Simulation summary

Q: What does GGA-PBEsol give for Co2Rh2NiAg (space group Amm2)?
A: The ρ_calc is 10.74 g/cm3, the mean NN distance is 2.554 Å, the length of lattice vector a is 3.601 Å, the length of lattice vector b is 3.758 Å, the lattice constant c is 11.20 Å and the mean distance between the rhodium site and the 12 closest atoms is 2.605 Å.

Q: What does GGA-PBEsol give for tetragonal FeNi₄ (space group No. 87)?
A: The ρ_calc is 9.154 g/cm3, the mean NN distance is 2.456 Å, the length of lattice vector a is 5.502 Å, the lattice constant c is 3.483 Å and the mean distance between the iron site and the 12 closest atoms is 2.462 Å.
Experiment gives Fe0.2Ni0.8 (alloy, fcc, Fm-3m) a density of 8.65 g/cm³ (298 K).

Q: What does rev-vdW-DF2 give for tetragonal SnS (space group No. 129) (optimized starting from the Cmca phase)?
A: The ρ_calc is 4.938 g/cm3, the mean NN distance is 2.749 Å, the length of lattice vector a is 4.905 Å, the lattice constant c is 4.215 Å and the shortest Sn nearest-neighbor distance is 2.749 Å.
As measured, SnS (herzenbergite, Pnma) has a density of 5.22 g/cm³.

Q: What does GGA-PBEsol give for MnRu5 (space group Amm2)?
A: The ρ_calc is 12.04 g/cm3, the mean NN distance is 2.591 Å, the length of lattice vector a is 4.195 Å, the length of lattice vector b is 2.670 Å, the lattice constant c is 13.80 Å and the mean distance between the ruthenium site and the 12 closest atoms is 2.636 Å.

Task: estimate the GGA-PBEsol result for orthorhombic Ni₄Cu₃Ag₂ (space group No. 44).
Answer: ρ_calc 9.812 g/cm3, mean NN distance 2.491 Å, length of lattice vector a 3.555 Å, length of lattice vector b 7.837 Å, lattice constant c 7.790 Å and mean distance between the nickel site and the 12 closest atoms 2.574 Å

Task: estimate the GGA-PBEsol result for tetragonal HfFe₆Ir (space group No. 123).
Answer: ρ_calc 11.71 g/cm3, mean NN distance 2.519 Å, length of lattice vector a 4.125 Å, lattice constant c 5.883 Å and mean distance between the hafnium site and the 8 closest atoms 2.562 Å

Q: What does r²SCAN give for Pd2Au5AgHg (space group P-1) (P-1 order with 0% unlike pairs)?
A: The ρ_calc is 16.07 g/cm3, the mean NN distance is 2.840 Å, the length of lattice vector a is 5.028 Å, the length of lattice vector b is 7.645 Å and the lattice constant c is 8.749 Å.

Q: What does HSE06 give for trigonal CaB₂O₃F₂ (space group No. 157)?
A: The ρ_calc is 3.243 g/cm3, the mean NN distance is 1.571 Å, the length of lattice vector a is 4.407 Å, the lattice constant c is 4.495 Å and the mean distance between the calcium site and the 9 closest atoms is 2.589 Å.

Task: estimate the GGA-PBEsol result for tetragonal La₄BiSbS₄ (space group No. 123).
Answer: ρ_calc 5.705 g/cm3, mean NN distance 2.958 Å, length of lattice vector a 4.539 Å, lattice constant c 14.34 Å and mean distance between the lanthanum site and the 4 closest atoms 2.750 Å

Q: What does GGA-PBEsol give for cubic Mn (space group No. 229) (under 10 GPa)?
A: The ρ_calc is 9.014 g/cm3, the mean NN distance is 2.360 Å and the shortest Mn nearest-neighbor distance is 2.360 Å.
Measurements on Mn (α, I-43m) at ambient pressure find a density of 7.47 g/cm³ (293 K).

Task: estimate the r²SCAN result for orthorhombic SrYKSe₃ (space group No. 63) (remark: doubtful: the cell may not be fully relaxed).
Answer: ρ_calc 2.297 g/cm3 and length of lattice vector b 25.08 Å

Task: estimate the GGA-PBEsol result for orthorhombic BaAg₂Al (space group No. 63).
Answer: ρ_calc 6.308 g/cm3, mean NN distance 2.810 Å, length of lattice vector a 4.352 Å, length of lattice vector b 12.24 Å, lattice constant c 7.514 Å and mean distance between the silver site and the 4 closest atoms 2.688 Å

Task: estimate the r²SCAN result for tetragonal Tl₂MoBr₅I (space group No. 107).
Answer: ρ_calc 5.760 g/cm3, mean NN distance 2.790 Å, length of lattice vector a 7.265 Å, lattice constant c 11.27 Å and mean distance between the thallium site and the 12 closest atoms 3.766 Å

Task: estimate the r²SCAN result for rhombohedral Mn₃HgS₂Se₂ (space group No. 160).
Answer: ρ_calc 4.878 g/cm3, mean NN distance 2.499 Å, length of lattice vector a 4.138 Å, lattice constant c 40.45 Å and mean distance between the manganese site and the 4 closest atoms 2.523 Å

Task: estimate the HSE06+D3 result for hexagonal Kr (space group No. 194).
Answer: ρ_calc 2.417 g/cm3
Measurements on Kr (solid, Fm-3m) find a density of 2.82 g/cm³ (110 K).

Task: estimate the r²SCAN result for Ta3Nb5N8 (space group P-6m2) (P-6m2 order with 6% unlike pairs).
Answer: ρ_calc 10.71 g/cm3, mean NN distance 2.227 Å, length of lattice vector a 2.948 Å and lattice constant c 23.05 Å

Task: estimate the r²SCAN result for rhombohedral TiZr₃S₆Se₂ (space group No. 166).
Answer: ρ_calc 3.950 g/cm3, mean NN distance 2.523 Å, length of lattice vector a 7.501 Å, lattice constant c 17.39 Å and mean distance between the zirconium site and the 6 closest atoms 2.606 Å

Q: What does r²SCAN give for AlB4NP4 (space group R3m) (at 5 GPa)?
A: The ρ_calc is 2.982 g/cm3, the mean NN distance is 1.884 Å, the shortest P–X distance (X in the first shell) is 1.924 Å, the longest P bond length in the first coordination shell is 1.950 Å and the volume change is -3.370 %.

Task: estimate the r²SCAN result for A15 V₃Au ([001] axis strained uniaxially by +1%).
Answer: ρ_calc 10.16 g/cm3, mean NN distance 2.489 Å, shortest Au–X distance (X in the first shell) 2.706 Å, longest Au bond length in the first coordination shell 2.725 Å and mean lateral strain ε_lat -0.226 %

Q: What does r2SCAN+rVV10 give for trigonal MoNb₂Se₃Te₃ (space group No. 156)?
A: The ρ_calc is 6.866 g/cm3, the mean NN distance is 2.670 Å, the length of lattice vector a is 3.538 Å, the lattice constant c is 20.11 Å and the mean distance between the niobium site and the 6 closest atoms is 2.653 Å.

Q: What does r²SCAN give for tetragonal Ni₂N (space group No. 136)?
A: The ρ_calc is 7.577 g/cm3, the mean NN distance is 1.890 Å, the length of lattice vector a is 4.530 Å, the lattice constant c is 2.806 Å and the mean distance between the nickel site and the 3 closest atoms is 1.911 Å.

Q: What does r²SCAN give for tetragonal V₅MoC₄ (space group No. 83)?
A: The ρ_calc is 6.914 g/cm3, the mean NN distance is 2.153 Å, the length of lattice vector a is 5.714 Å, the lattice constant c is 2.933 Å and the mean distance between the molybdenum site and the 4 closest atoms is 2.211 Å.

Q: What does r²SCAN give for rhombohedral Mg₄Zn₃O₇ (space group No. 166) (R-3m ordering, 43% unlike pairs)?
A: The ρ_calc is 5.078 g/cm3, the mean NN distance is 2.105 Å, the length of lattice vector a is 2.995 Å and the lattice constant c is 51.18 Å.

Task: estimate the r²SCAN result for cubic SnTiH₆ (space group No. 225).
Answer: ρ_calc 2.753 g/cm3, mean NN distance 1.842 Å, length of lattice vector a 7.468 Å and average first-shell bond length around the H site 1.834 Å

Q: What does GGA-PBEsol give for tetragonal NpPt₂Ge₂ (space group No. 139) (remark: not the ground state)?
A: The ρ_calc is 14.41 g/cm3, the mean NN distance is 2.590 Å, the length of lattice vector a is 4.103 Å, the lattice constant c is 10.57 Å and the mean distance between the platinum site and the 4 closest atoms is 2.509 Å.

Q: What does r²SCAN give for rhombohedral Hg₇S₂Te₅ (space group No. 160)?
A: The ρ_calc is 7.620 g/cm3, the mean NN distance is 2.727 Å, the length of lattice vector a is 4.527 Å, the lattice constant c is 77.57 Å and the mean distance between the mercury site and the 4 closest atoms is 2.775 Å.

Q: What does r²SCAN give for tetragonal BaPtHgGa₂ (space group No. 119)?
A: The ρ_calc is 9.600 g/cm3, the mean NN distance is 2.831 Å, the length of lattice vector a is 4.743 Å and the mean distance between the mercury site and the 4 closest atoms is 2.661 Å.

Q: What does r²SCAN give for tetragonal ordered Nb₀.₁₂₅Ta₀.₈₇₅ (space group No. 123)?
A: The ρ_calc is 15.60 g/cm3, the mean NN distance is 2.863 Å, the length of lattice vector a is 4.694 Å, the lattice constant c is 6.571 Å and the mean distance between the niobium site and the 8 closest atoms is 2.862 Å.

Q: What does r²SCAN give for tetragonal Co₂P (space group No. 139)?
A: The ρ_calc is 7.425 g/cm3, the mean NN distance is 2.211 Å, the length of lattice vector a is 3.610 Å, the lattice constant c is 5.109 Å and the mean distance between the phosphorus site and the 6 closest atoms is 2.211 Å.
Experiment gives Co2P (Pnma) a density of 7.546 g/cm³ (x-ray).

Task: estimate the r²SCAN result for rhombohedral SrAl₂HfO₆ (space group No. 155).
Answer: ρ_calc 6.803 g/cm3, mean NN distance 1.953 Å, length of lattice vector a 5.250 Å, lattice constant c 12.76 Å and mean distance between the hafnium site and the 3 closest atoms 2.045 Å

Q: What does GGA-PBEsol give for orthorhombic ordered Al₀.₅In₀.₅ (space group No. 59)?
A: The ρ_calc is 5.274 g/cm3 and the mean NN distance is 2.834 Å.

Task: estimate the r²SCAN result for tetragonal Nb₅Pd (space group No. 123).
Answer: ρ_calc 9.008 g/cm3, mean NN distance 2.821 Å, length of lattice vector a 3.311 Å, lattice constant c 9.600 Å and mean distance between the niobium site and the 14 closest atoms 3.025 Å